Calculated properties

[HSE06] alpha-GaN, Ge-Mn pair (Ge(Ga)–Mn(Ga)), charge 0, spin 5/2, about C1 symmetry, nucleus: Ga with 4 N at 1.91 to 1.96 Å, 3.18 Å from the atom with the most spin, the lower in isotropic coupling's size of 2 such (remark: the isotropic part lacks core polarization): principal ⁶⁹Ga hyperfine value (smallest in size) = 7.46 MHz, principal ⁶⁹Ga hyperfine value (middle in size) = 8.17 MHz, principal ⁶⁹Ga hyperfine value (largest in size) = 9.72 MHz